Calculations on a substitutional B impurity at the Ge site adjacent to a vacancy on the Ge sublattice in zinc-blende SiGe (an ordered alloy, net spin 0 μB at charge -1 and 1 μB at charge -2, in a metastable form at charge -1) with HSE (remark: the same atoms are lower as another defect; the spin is unsure; the pair isn't bound at some charges; such energies were too low in their lab check) yield a vertical luminescence energy for conduction-band electron capture, initial defect charge -1 of 0.27 eV, a vertical excitation energy from the defect level to the CBM, initial charge state -2 of 0.63 eV, a vertical emission energy for recombination of a valence band hole with the defect in charge state -2 of 0.47 eV and an E_abs for hole photoemission to the valence band from q = -1 (vertical) of 0.82 eV.
With r2SCAN+rVV10, we obtain for a 2-atom Zn cluster on Co(0001) (lowest form found, unreacted with the surface) (remark: this method missed its lab check) an Eb/n relative to isolated adatoms (positive = attractive) of -0.01 eV, a dissociation energy for loss of one atom as an isolated adatom of -0.02 eV, a formation energy per atom with respect to bulk metal of -0.07 eV and a cluster binding energy per atom with respect to atoms in vacuum (> 0 if bound) of 1.76 eV.